Task: estimate the AM05 result for a 2D sheet of AlOCl.
Answer: ionisation energy 7.5 eV

Q: What does PBEsol give for ScInAlN3 [#107] ((001)-plane biaxial strain: +0.5%)?
A: The strain energy per atom is 0.558 meV atom⁻¹ and the avg. in-plane stress (+ = tension) is 1.697 GPa.

Task: estimate the HSE06@PBE result for smithsonite (ZnCO3) (-3% (10-10) biaxial strain, out-of-plane dimension fixed).
Answer: calculated energy gap 5.8 eV

Q: What does WC give for ScSbO4 [#65] (+5.4% [001]/[010] shear strain)?
A: The hole conductivity effective mass (directional harmonic mean) is 1.656 mₑ.

Task: estimate the PBEsol result for Li3Cu4NbO8 [C2/m] (+1.2% uniaxial strain along [001]).
Answer: density of electronic states g(E) within roughly 0.4 eV on either side of the Fermi level 0.251 states/eV per atom, DOS spin polarization near E_F 2.98 %, highest spin magnetic moment among all atomic sites 0.530 Bohr magnetons, strain energy per atom 0.579 meV atom⁻¹ and σ_uniaxial (tensile > 0) 1.818 GPa

Q: What does WC give for BaTaO3 [#221]?
A: The density of electronic states g(E) within roughly 0.2 eV on either side of the Fermi level is 0.230 states/eV per atom.

Task: estimate the r2SCAN result for Zr2CSn MAX phase [#194] ((0001)-plane biaxial strain: -1.5%).
Answer: volume 18 A^3/atom

Task: estimate the LDA result for Hf2ZrS3Se3 [#156] ((0001)-plane biaxial strain: +0.75%).
Answer: calculated energy gap 0.2 eV